First-principles data

Calculations on NbFePt₂ [P4/mmm, #123] with r2SCAN yield a ΔEf of -0.46 eV per atom.